At the r2SCAN meta-GGA level, the europium iridium silicide EuIr₂Si₂ [No. 139] shows a spin magnetic moment of Eu of 6.67 Bohr magnetons.
At the r2SCANh level, EuZnGeS₄ [No. 70] shows a spin magnetic moment of Eu of 6.91 Bohr magnetons.
In the lab, EuTe (Fm-3m) shows an ordered moment of 6.94 μB (NaCl type, for Eu, extrapolated to 0 K). According to rVV10, rock-salt EuTe has a spin magnetic moment of Eu of 6.82 Bohr magnetons.
At the DFT (PBEsol) level, the europium boride EuB₆ [No. 221] shows a spin magnetic moment of Eu of 6.65 Bohr magnetons.
At the rev-vdW-DF2 level, KEuSiS₄ [No. 4] shows a spin magnetic moment of Eu of 6.38 Bohr magnetons.
In experiments on EuSe (Fm-3m), the ordered moment is 6.96 μB (NaCl type, for Eu, extrapolated to 0 K). According to DFT (PBE), rock-salt EuSe has a spin magnetic moment of Eu of 6.77 Bohr magnetons.
At the revPBE+D3 level, orthorhombic EuF₃ shows a spin magnetic moment of Eu of 5.94 Bohr magnetons.
According to DFT (PBEsol), the europium magnesium antimonide EuMg₂Sb₂ [No. 164] has a spin magnetic moment of Eu of 6.83 Bohr magnetons.
According to BEEF-vdW, rock-salt EuS has a spin magnetic moment of Eu of 6.81 Bohr magnetons.
According to rVV10, fluorite EuF₂ has a spin magnetic moment of Eu of 6.68 Bohr magnetons.
At the DFT-LDA level, the europium indium phosphide Eu₃In₂P₄ [No. 58] shows a spin magnetic moment of Eu of 6.68 Bohr magnetons.
According to revPBE+D3, EuSe2 [I4/mcm] has a spin magnetic moment of Eu of 6.68 Bohr magnetons.